Q: What does r2SCAN+rVV10 give for an F atom (in F4H2NW; bonded to W; accepting 2 H bonds from O; one of 4 alike) of the adsorbed product of the step O-WF5* + NH3 → O-WF4(NH2)* + HF (earlier: WF6 binds at O-H and loses F as HF) on α-cristobalite SiO$_{2}$(101) surface with 4.9 single silanol groups per nm² (coverage 0.61 per nm²) (remark: the product may have lower forms)?
A: The F-W bond distance is 1.93 Å, the closest H···acceptor contact distance in hydrogen bonds received from O–H groups is 1.85 Å and the perpendicular height above the outermost heavy atom of the adsorbate-free substrate is 1.1 Å.